DFT results

(101̄0) trigonal MgZn₂F₆ surface (space group #162), thickness t = 17.7 Å | vdW-DF3-opt2 (remark: doubtful: it includes the strain energy of another functional's geometry) | surface energy 0.8 J/m²
(110) tetragonal HfPdCu surface (space group #107), thickness t = 9.5 Å | BLYP (remark: doubtful: it includes the strain energy of another functional's geometry) | surface energy 1.3 J/m²
(110) orthorhombic Cd₂ZnSSe₂ surface (space group #36), thickness t = 12.4 Å | HISS | calculated smallest direct gap 2.229 eV
(110) tetragonal Zr₄MnRh₃ surface (space group #123), thickness t = 6.8 Å | HSE06 (remark: doubtful) | density of states within about 0.2 eV of the Fermi level 0.483 states/eV per atom
orthorhombic BaTi₂Nb₂O₆ (space group #65), F_O center (6-fold site), 1/18 substitution | r2SCAN | substitution energy -0.5 eV
triclinic K₂Sb₂STeSe₂ (space group #1) | LDA (remark: doubtful: it includes the strain energy of another functional's geometry) | energy of mixing from K2Sb2SSe3 and K2Sb2STe3 in the P1 structure -0.559 meV/atom
trigonal Nb₃TeCl₇ (space group #164), isolated sheet, 2-layer | HISS | electron affinity 4.0 eV
SrWO₄, film with its surfaces parallel to the (010) planes, thickness ≈ 12 Å, indices referred to the ordered cell | HISS | calculated band gap 6.2 eV
stannite Cu₂MnSnSe₄, Pb_Sn center, 1/4 substitution | PBEsol+DMFT | largest lasting moment of a d shell in the paramagnet 4.449 μB | largest instantaneous moment of a d shell 4.497 μB
U2Ru2Sn (space group P4/mbm), (100) surface, 7.5 Å film | HSE06 | density of states within about 0.2 eV of the Fermi level 0.556 states/eV per atom
tetragonal WPd₉Zn₂ (space group #123) | HSE06 | elastic constant C33 216.8 GPa | elastic constant C44 88.73 GPa | Poisson's ratio (Hill average) 0.322
tetragonal Mg₂Zn₂S₃Se (space group #123) | PBEsol | density 4.254 g/cm³ | mean distance to the nearest neighbour 2.571 Å | lattice constant a 5.188 Å | lattice constant c 5.142 Å | mean distance from Zn to its 6 nearest neighbours 2.586 Å
rhombohedral In₈P₃As₄Sb (space group #160), neutral Vac_In center (site 8 of 8), periodic cell with 48 atoms | r2SCAN (remark: doubtful: the moment doesn't fit the electron count, so bands are partly filled on this k-mesh) | net spin moment of the cell 1.962 μB | largest spin moment on one atom 0.518 μB
tetragonal Ta₅W₄Ru (space group #123) | PBEsol | bulk modulus 268 GPa
ZrReS₄, neutral Vac_Re center in a sheet, relative to the pure elements, supercell of 36 atoms | r2SCAN+SOC (remark: doubtful: it includes the strain energy of another functional's geometry) | defect formation energy 3.4 eV
hexagonal HfZrAl (space group #194) | rev-vdW-DF2 | volume 20 Å³ per atom
(112̄0) hexagonal KAuCl₂ surface (space group #194), thickness t = 12.4 Å | HSE06 | electron affinity 1.9 eV
monoclinic ordered HfS₁.₅Te₀.₅ (space group #6), isolated sheet, 2-layer | HSE06+D3 (remark: doubtful) | electron affinity 4.9 eV
(112̄0) rhombohedral GdCuO₂ surface (space group #166), thickness t = 5.4 Å | PBEsol | mean distance to the nearest neighbour 1.890 Å | distance between the film's outermost nuclei 3.364 Å | shortest distance between two atoms 1.782 Å
tetragonal Ti₃CuZn₂ (space group #123), neutral Cu_Zn center, periodic cell with 24 atoms | r2SCAN | mean outward shift of the defect site's first shell of neighbours -0.013 Å | largest shift of a host atom 0.022 Å
KZnB3O6 (space group P-1), Bi substituting for Zn, 1 in 4 | vdW-DF | net spin moment of the cell 1 μB
(112̄0) hexagonal PdAg surface (space group #187), thickness t = 8.4 Å | HSE06 | calculated band gap 0.0 eV
(001) monoclinic AuSn₃Sb surface (space group #14), thickness t = 11.9 Å | r2SCAN+rVV10 (remark: doubtful: it includes the strain energy of another functional's geometry) | surface energy 0.5 J/m²
tetragonal CuHg₂GaS₄ (space group #82) | HSE06 | calculated widest gap near the Fermi level 1.045 eV | calculated gap between filled and empty levels 1.045 eV